Formula & Symmetry & Case & Theory & ⁶⁷Zn quadrupolar coupling constant C$_Q$ [MHz] & Atomic spin population (Voronoi partitioning) [electrons] \\
\hline
wurtzite ZnO & P6$_3$mc & As$_\text{O}$ center, charge 0, spin 1/2, about Cs symmetry, nucleus: Zn with 3 O at 1.96 to 1.98 Å and 1 As at 2.35 Å, 2.35 Å from the atom with the most spin & r2SCAN on HSE06 geometries & 16.7 & 0.047 \\